PBEsol on HSE06 geometries run on Si (silicon), Zn on a lattice site, charge -1, spin 1/2, about Cs symmetry, nucleus: Si with 4 Si at 2.36 Å, 5.94 Å from the atom with the most spin, mean of 2 alike finished: Voronoi spin population of the atom = 0.028 electrons